Simulation summary

| Crystal | Symmetry | Case | Method | Result |
|---|---|---|---|---|
| InSbTe$_2$ | R3m | (11$\bar{2}$0) slab, 4.3 Å thick | GGA-PBEsol | mean distance to the nearest neighbour 2.876 Å; distance between the film's outermost nuclei 2.422 Å; shortest distance between two atoms 2.785 Å |
| Ta$_2$HfC$_2$ | Immm | - | HSE06 hybrid DFT | density of states within about 0.2 eV of the Fermi level 0.243 states/eV per atom |